With r2SCAN+rVV10, we obtain for Ca2Zn2I in P63/mmc, No. 194 a unscreened plasma energy of free electrons of 3.64 eV, a least unscreened plasma energy over polarisations of 0.73 eV, a lowest plasmon of 12.94 eV, a sunlight absorbed by an opaque piece of 48 %, a daylight through a 10 nm film of 50 % and a width of hyperbolic range of 0.69 eV.
Calculations on Ba5In2Ge in I4/mcm with r2SCAN yield a formation energy of -0.48 eV per atom.
Calculations on K2LiRhH6 in P-3m1, No. 164 with HSE06 yield a theoretical least direct gap of 4.46 eV and a theoretical band gap with spin-orbit coupling of 4.37 eV.
Calculations on MgSn3Se4 in R-3m with HSE06 yield a theoretical band gap with spin-orbit coupling of 0.00 eV.